Simulation summary

r2SCAN ΔSCF on r2SCAN+rVV10 geometries run on clean Cu2O(111) surface, surface O atom (bonded to Cu, and to C and Al of the adsorbate; 1.2 Å above the adsorbate-free surface's top heavy atom) beside reacted AlMe3 (split into CH3Al (on O), CH3 (on O) and CH3CuO (with CuO from the slab, with no bond to the surface)), surface coverage 0.81 nm⁻² (remark: its lab check passed, but had no case like this; another termination may be more stable; the surface is metastable, as it has a lower form; includes a rearrangement of the slab; other products may be lower) finished: O 1s BE (vs. E_vac of the adsorbate-free surface, one-point calibration to experiment) = 536.45 eV, XPS chemical shift of O 1s from the substrate component = 0.72 eV, O 1s initial-state shift vs. the substrate line = -0.91 eV, final-state component of the O 1s CLS (referenced to the substrate line) = 1.63 eV